formula  system  method  remark  segregation energy from a substitutional site in bulk NiAl (negative if bound) (most stable site) [eV]
Ru_Ni substitution at the CSL Σ9 (221)[1-10] symmetric tilt boundary in NiAl (CsCl structure)  area per solute atom of 0.74 nm²  r2SCAN  not checked against measurements  0.07